Q: What does RPBE//r2SCAN+rVV10 give for the reaction 1/2 Cl2(g) → Cl(surface) on Cl-covered Ge(100) at 1.6 Cl atoms/nm², starting from the clean p(2×2) buckled-dimer surface (1.28 nm² cell) (remark: r2SCAN+rVV10 missed its lab check on metals)?
A: The mean ΔE_rxn from zero up to this coverage is -1.83 eV.